C30H44S4 (P-1, triclinic) / r2SCAN + spin-orbit coupling / valence spin splitting: 0.00 meV / valence spin splitting coefficient α: 0.00 eV Å / conduction spin splitting: 0.00 meV / conduction spin splitting coefficient α: 0.00 eV Å
AgMgAlCl6 (P-31c, trigonal) / r2SCAN + spin-orbit coupling / valence spin splitting: 0.00 meV / valence spin splitting coefficient α: 0.00 eV Å / conduction spin splitting: 0.00 meV / conduction spin splitting coefficient α: 0.00 eV Å
CaIn2Si2O8 (P21/c, monoclinic) / r2SCAN + spin-orbit coupling / valence spin splitting: 0.00 meV / valence spin splitting coefficient α: 0.00 eV Å / conduction spin splitting: 0.00 meV / conduction spin splitting coefficient α: 0.00 eV Å
elpasolite Cs2NaScBr6 (Fm-3m, cubic) / r2SCAN + spin-orbit coupling / valence spin splitting: 0.00 meV / valence spin splitting coefficient α: 0.00 eV Å / conduction spin splitting: 0.00 meV / conduction spin splitting coefficient α: 0.00 eV Å
thortveitite-type Ca2As2O7 (C2/m) / r2SCAN + spin-orbit coupling / valence spin splitting: 0.00 meV / valence spin splitting coefficient α: 0.00 eV Å / conduction spin splitting: 0.00 meV / conduction spin splitting coefficient α: 0.00 eV Å
Rh2S2BrCl (Cm) / r2SCAN + spin-orbit coupling / valence spin splitting: 12 meV / valence spin splitting coefficient α: 0.10 eV Å / conduction spin splitting: 0.00 meV
LaPdSbO6 (P-31c, trigonal) / r2SCAN + spin-orbit coupling / valence spin splitting: 0.00 meV / valence spin splitting coefficient α: 0.00 eV Å / conduction spin splitting: 0.00 meV / conduction spin splitting coefficient α: 0.00 eV Å
LiSbOS (Pca21, orthorhombic) / r2SCAN + spin-orbit coupling / valence spin splitting: 8 meV / conduction spin splitting: 4 meV
Cu2CrSe4 (P-42m, tetragonal) / r2SCAN + spin-orbit coupling / valence spin splitting: 0.00 meV / conduction spin splitting: 0.00 meV
CaBeCl4 (I41/amd, tetragonal) / r2SCAN + spin-orbit coupling / valence spin splitting: 0.00 meV / valence spin splitting coefficient α: 0.00 eV Å / conduction spin splitting: 0.00 meV / conduction spin splitting coefficient α: 0.00 eV Å
Rb3Bi2SbTe6 (C2/m, monoclinic) / r2SCAN + spin-orbit coupling / valence spin splitting: 0.00 meV / valence spin splitting coefficient α: 0.00 eV Å / conduction spin splitting: 0.00 meV / conduction spin splitting coefficient α: 0.00 eV Å
wurtzite-kesterite Ag2ZnSiS4 / r2SCAN + spin-orbit coupling / valence spin splitting: 2 meV / valence spin splitting coefficient α: 0.08 eV Å / conduction spin splitting: 0.00 meV
rocksalt TlCl / r2SCAN + spin-orbit coupling / valence spin splitting: 0.00 meV / valence spin splitting coefficient α: 0.00 eV Å / conduction spin splitting: 0.00 meV / conduction spin splitting coefficient α: 0.00 eV Å
C13H11Cl2NO4 (P-1, triclinic) / r2SCAN + spin-orbit coupling / valence spin splitting: 0.00 meV / valence spin splitting coefficient α: 0.00 eV Å / conduction spin splitting: 0.00 meV / conduction spin splitting coefficient α: 0.00 eV Å
MgH2 (Pnma, orthorhombic) / r2SCAN + spin-orbit coupling / valence spin splitting: 0.00 meV / valence spin splitting coefficient α: 0.00 eV Å / conduction spin splitting: 0.00 meV / conduction spin splitting coefficient α: 0.00 eV Å
CsHgTe (Immm, orthorhombic) / r2SCAN + spin-orbit coupling / valence spin splitting: 0.00 meV / valence spin splitting coefficient α: 0.00 eV Å / conduction spin splitting: 0.00 meV / conduction spin splitting coefficient α: 0.00 eV Å